## Hg4S2SeTe in P3m1, P3m1 order with 10% unlike pairs
r2SCAN+D3(BJ) results
computed bandgap: 0.00 eV

## BrNbP in #187, (0001) plane strained biaxially by -1.5%
PBE+D3(BJ) results
mean density of states in a window of roughly ±0.2 eV centred on E_F: 0.394 states/eV per atom
total energy per atom referenced to zero strain: 4.082 meV/atom
mean in-plane stress (negative in compression): -2.393 GPa

## Fe2O5Sr3 in #71, (001) plane strained biaxially by +1%
GGA-PBEsol results
distance from iron to the furthest atom in its first coordination sphere: 1.912 Å
ε_zz (z normal to the (001) plane): -0.546 %

## Li2NbSe2 in #115, (001) plane strained biaxially by +0.8%
LDA results
mean density of states in a window of roughly ±0.2 eV centred on E_F: 0.750 states/eV per atom

## Ga6SSe3Te2 in #8
HSE06@PBE results
computed bandgap: 1.48 eV

## rock salt SeSn in #225, (110) plane strained biaxially by -2.4%
LDA results
computed bandgap: 0.00 eV
experimental value: unstrained SeSn (orthorhombic distorted rock salt): band gap 0.9 eV (300 K, indirect)

## WGeSi in I4mm
GGA-PBE results
mean density of states in a window of roughly ±0.2 eV centred on E_F: 0.154 states/eV per atom
avg. Fermi velocity v_F: 5.046 10⁵ m/s

## AlC2GaMn6 in #225, uniaxial strain ε = -0.8% along [111]
CHGNet 0.3.0 (machine-learned potential) results
total energy per atom referenced to zero strain: 0.166 meV/atom
axial stress under uniaxial loading (tensile positive): -0.550 GPa

## Mg4SSeTe2 in #123
SevenNet-l3i5 (machine-learned potential) results
V/N: 23.2 Å³/atom

## Pt3S2Se4 in Cm
PBE+D3(BJ) results
formation energy: -0.40 eV atom⁻¹

## HfO4Ti in #7, (001) plane strained biaxially by +1%
GGA-PBE results
a-axis length: 5.026 Å
length of lattice vector b: 5.034 Å
c-axis length: 5.324 Å
mass per unit volume: 7.219 g/cc
average distance from each atom to its closest neighbor: 1.932 Å
minimum distance from O to its nearest neighbors: 1.850 Å
experimental value: unstrained HfO4Ti (Pbcn): density 7.21 g/cm³

## Br4Cd3Cl2 in #2, (100) plane strained biaxially by -1.2%
r2SCAN+D3(BJ) results
remark: doubtful
hole effective mass (harmonic mean over directions): 1.203 m_e